DFT results

## MgMnSi (100) surface in P4/nmm, t_film = 3.8 Å
BEEF-vdW results
magnetic moment: 0.96 μB/atom

## BaHf2O5 in C2/m, Pb substitutional on Ba (12-fold site), substituted fraction x = 1/6
hybrid DFT (HSE06) results
remark: doubtful: the result may have an error that comes from the set-up or the analysis
mean dopant–neighbour distance over the 12 closest atoms: 2.993 Å

## TaW7 in Pm-3
hybrid DFT (HSE06) results
bulk modulus: 307 GPa

## FePt3 (0001) surface in P6_3/mmc, t_film = 8.9 Å
DFT (PBEsol) results
magnetic moment: 1.05 μB/atom

## SrAs2O6 (10-11) surface in P6_3/mcm, t_film = 5.9 Å
hybrid DFT (HSE06) results
calculated smallest direct gap: 5.053 eV

## HfCrPt6 in P4/mmm
PBEsol+DMFT results
maximum long-time d-shell magnetic moment in the paramagnetic phase: 3.758 Bohr magnetons
largest instantaneous d-shell magnetic moment: 3.946 Bohr magnetons

## SrMg2H6 in P4/mmm, neutral H vacancy defect (site 3 of 3), calculated in a cell of 72 atoms
mBJ results
remark: doubtful
calculated largest Eg near the Fermi energy: 2.551 eV

## 2H-molybdenum diselenide, Hf substitutional on Mo, substituted fraction x = 1/8
DFT-LDA results
remark: doubtful: it includes the strain energy of another functional's geometry
energy of substitution: -0.31 eV